Simulation summary

Within PBEsol, MgCdHg$_3$O$_5$ (#8) (remark: doubtful: the cell and its end members may not have kept one structure) is found to have an enthalpy of mixing ΔH$_{mix}$ from the I4/m end members MgCd$_4$O$_5$ and MgHg$_4$O$_5$ of 4.472 meV/atom.